DFT results

* reduced-density amorphous InGaZnO$_{4}$ (ρ = 5.24 g cm⁻³), O atom (bonded to 2 In, 1 Ga and 1 Zn; 3.39 Å from the defect) at interstitial H (charge -1; as a hydroxyl; nearest metals Zn at 2.7 Å, In at 2.7 Å, Ga at 3.0 Å, Ga at 3.1 Å and In at 3.2 Å): r²SCAN (remark: not checked against measurements; a learned potential made the glass; metals trap two of the electrons, and in HSE06 such forms are almost never as stable as charge +1; includes a lasting rearrangement of the glass; without the cell's charged background, about 0.2 eV higher per unit of positive charge; with the core hole its sign may differ) initial-state oxygen 1s core-electron binding energy minus its mean value in the film without defects 0.10 eV, O 1s binding energy shift without final-state effects, relative to the same atom in the absence of the defect 0.02 eV